First-principles data

PBEsol ΔSCF on r²SCAN geometries run on amorphous HfO2 sandwiched between TiN(001) electrodes with 5.2 additional O atoms/nm², O atom (bonded to 3 Hf at 2.03 to 2.16 Å; 2.2 Å from the defect's centre; 4.1 Å into the amorphous HfO2 from the electrode's outer plane) at an O vacancy (4.2 Å into the amorphous HfO2 from the electrode's outer plane) in a stack (remark: atoms' shifts narrowly missed their lab check; one small model of the interface; the stack has a lower, rebuilt form; includes a wider rearrangement of the stack) finished: O 1s chemical shift relative to the same atom in the absence of the defect = 0.86 eV, O 1s core-level shift in the initial-state approximation, with respect to the same atom in the absence of the defect = 0.85 eV, final-state contribution to the O 1s core-level shift relative to the same atom without the defect = 0.01 eV